First-principles data

Compound, Symmetry, Functional, Result
MgIr, "C2/m, No. 12", r²SCAN, quadrupole coupling size (Ir) 218 MHz; highest NQR line (Ir) 122 MHz
Rb3NaV2Cl9, "C2/m, No. 12", HSE, calculated least direct gap 0.54 eV